DFT results

When rhombohedral AlIn2NiO6 in No. 146 is calculated with CHGNet 0.3.0 (machine-learned potential), the c44 is 47.23 GPa, the Poisson's ratio from the Hill-averaged bulk and shear moduli is 0.297, the polycrystalline P-wave velocity is 5.428 km/s, the transverse sound velocity vt of the polycrystalline aggregate is 2.918 km/s and the Debye temperature from elastic constants is 435.0 K.
When tetragonal MoRb2OCl5 in No. 107 is calculated with DFT-LDA, the net spin moment is 0.11 μ_B/atom.
We ran PET-MAD-S 1.6 (machine-learned potential) on monoclinic Mo4MgCa3O16 in No. 5 (+1.5% shear, axes [001] and [010]) and found that its E(ε) − E(0) is -0.417 meV/atom and its shear stress component is -0.500 GPa.
We ran PBEsol+DMFT on orthorhombic VTi3O8 in No. 71 (ε_biax = +1.5% in the (100) plane) and found that its largest paramagnetic-state d-shell local moment at long times is 0.959 μB and its largest instantaneous d-shell magnetic moment is 1.538 μB.
We ran BEEF-vdW on rhombohedral GaAu3Ca2 in No. 166 and found that its average DOS within approximately ±0.2 eV of the Fermi level is 0.500 states/eV per atom.
We ran GGA-PBEsol on tetragonal PtMn3 in No. 115 (uniaxial [100] strain of +1.6%) and found that its net spin moment is 0.00 μ_B/atom.
When Mn2Fe4SiGe in P4/mmm is calculated with optB88-vdW, the average DOS within approximately ±0.2 eV of the Fermi level is 0.979 states/eV per atom, the spin polarisation near the Fermi level is 97.45 % and the maximum local spin moment is 2.571 μB.
When tetragonal AgNi2Pd4Co in No. 99 is calculated with MACE-MPA-0 (machine-learned potential), the bulk elastic modulus is 154 GPa.
When monoclinic AuSrO2 in No. 12 is calculated with PET-OMAD-S (machine-learned potential), the cell volume per atom is 15.4 Å³ per atom.
When tetragonal Pt3Sc2Ca in No. 123 (uniaxial [001] strain of +3%) is calculated with MACE-MPA-0 (machine-learned potential), the E(ε) − E(0) is 5.085 meV/atom and the uniaxial stress (tension positive) is 2.814 GPa.
When monoclinic Rb2H4AsPO8 in No. 5 is calculated with r²SCAN, the theoretical Eg is 5.11 eV.
When hexagonal TiWS2Se2 in No. 187 (ε_biax = -1.2% in the (0001) plane) is calculated with r²SCAN+D3(BJ), the lattice parameter along the a axis is 3.276 Å, the cell length c is 12.52 Å, the mass per unit volume is 6.475 g cm⁻³, the average nearest-neighbour interatomic distance is 2.472 Å, the minimum distance from Ti to its nearest neighbors is 2.418 Å and the largest Ti–ligand distance in the first coordination shell is 2.418 Å.
When monoclinic GaBi3S3Te3 in No. 6 (ε_biax = -1.2% in the (001) plane) is calculated with evGW0@r²SCAN, the theoretical smallest valence-to-conduction band gap at the same k-point is 1.194 eV and the optical transition energy (median) is 3.500 eV.
We ran MACE-MPA-0 (machine-learned potential) on tetragonal RuTa3 in No. 123 and found that its cell volume per atom is 17.1 Å³ per atom.
When trigonal Zn5CuO6 in No. 156 is calculated with BLYP (remark: doubtful: the smearing may have much effect on the result), the maximum local spin moment is 0.000 μB.
When tetragonal GaCo2Mn4Si in No. 115 (ε_biax = +1.2% in the (001) plane) is calculated with PET-OMat-S (machine-learned potential), the E(ε) − E(0) is 2.876 meV/atom and the average in-plane stress (tensile positive) is 3.211 GPa.